MACE-MPA-0+D3(BJ) (machine-learned potential) gives Ga6TeSe2S3 (P3m1, trigonal) a volume of 24.1 Å³/atom.
MACE-MPA-0 (machine-learned potential) gives WCrN2 (Pmm2, orthorhombic) a volume of 9.1 Å³/atom.
DFT-PBEsol predicts that Cu2Sc2Ba3O5S2 (I4/mmm, tetragonal) (-0.5% biaxial strain in the (110) plane) has a volume of 16.1 Å³/atom.
hybrid DFT (HSE06) predicts that Ag5Pd4 (Immm, orthorhombic) has a volume of 16.4 Å³/atom.
hybrid DFT (HSE06) gives NaGaTe2 (P-4m2) a volume of 34.3 Å³/atom.
DFT (r2SCAN) predicts that MgSr2BaSb2O (I4mm, tetragonal) has a volume of 30.4 Å³/atom.
PET-OMAD-S+D3(BJ) (machine-learned potential) predicts that C30H20 (P-1, triclinic) (at 2 GPa) has a volume of 8.3 Å³/atom.
DFT (r2SCAN) gives VTaSr4N2O6 (Amm2, orthorhombic) a volume of 14.2 Å³/atom.